Computed values

| Compound | System | Theory | Remark | Distance from the attacked Hf to the leaving O [Å] | Distance from the attacked Hf to the molecule's Cl [Å] | Distance from the molecule's Cl to the transferred H [Å] | Distance from the leaving O to the transferred H [Å] |
|---|---|---|---|---|---|---|---|
| Hf2Si2O5N2 with an amorphous structure | reaction Hf-O + HCl → Hf-Cl + H-O of one molecule with one Hf-O bond, at one 2.02 Å bond picked for a low transition state, with the attacked Hf bonded to 3 O and 2 N, and the leaving O to 1 Si and 1 Hf at an angle of 104° to the bond, in the product | r2SCAN+rVV10 | a learned potential made the glass; the attacked bond doesn't fully break | 2.20 | 2.64 | 2.02 | 1.00 |